{"formula": "theta-Al2O3(100) slab", "case": "t_film = 5.8 Å", "xc": "LDA", "ionization potential (IP) [eV]": 7.2}
{"formula": "hexagonal InGaO3", "sg": "P63/mmc", "case": "(10-10) surface, 11.5 Å film", "xc": "PBEsol", "ionization potential (IP) [eV]": 6.1}
{"formula": "monoclinic Sc4YN5(100) slab", "sg": "C2/m", "case": "t_film = 18.6 Å", "xc": "PBE", "ionization potential (IP) [eV]": 3.8}
{"formula": "HfO2", "sg": "P42/nmc", "case": "(100) surface, 3.6 Å film", "xc": "WC", "ionization potential (IP) [eV]": 6.1}
{"formula": "anatase-type ZrO2", "sg": "I41/amd", "case": "(001) surface, 10.7 Å film", "xc": "PBEsol", "ionization potential (IP) [eV]": 6.0}
{"formula": "LiSi2N3", "sg": "Cmc21", "case": "(110) surface, 13.8 Å film", "xc": "WC", "ionization potential (IP) [eV]": 5.5}
{"formula": "orthorhombic HgYCsSe3(110) slab", "sg": "Cmcm", "case": "t_film = 12.2 Å", "xc": "r2SCAN", "ionization potential (IP) [eV]": 5.4}
{"formula": "B1 YN(110) slab", "case": "t_film = 6.9 Å", "xc": "SCAN", "ionization potential (IP) [eV]": 3.0}
{"formula": "trigonal B2AsSb(11-20) slab", "sg": "P3m1", "case": "t_film = 7.1 Å", "xc": "LAK", "ionization potential (IP) [eV]": 5.1}
{"formula": "monoclinic Mo5Se7Te3", "sg": "Cm", "case": "2D sheet, number of layers: 1", "xc": "HSE06@PBE", "remark": "doubtful", "ionization potential (IP) [eV]": 5.4}
{"formula": "Ga2AlPAs2", "sg": "P3m1", "case": "(11-20) surface, 4.0 Å film", "xc": "PBE0@PBE", "ionization potential (IP) [eV]": 6.3}
{"formula": "monoclinic AlIn2PSb2(010) slab", "sg": "Cm", "case": "t_film = 6.6 Å", "xc": "PBEsol", "ionization potential (IP) [eV]": 5.0}